polar orthorhombic (Pca21) ZrO2 with Ce on 9.38% of the cation sites, stress-free, one quasi-random Zr29Ce3O64 cell, uniform polarization reversal with oxygen crossing the cation planes, through Pbcm
functional: GGA-PBEsol
remark: the same calculation in r2SCAN+rVV10 missed its lab check; real films switch at far lower fields
forward intrinsic coercive field (maximum-slope estimate from the switching path): 13.8 MV/cm
theoretical intrinsic coercivity from the steepest slope of the polarization-reversal path, backward: 13.8 MV/cm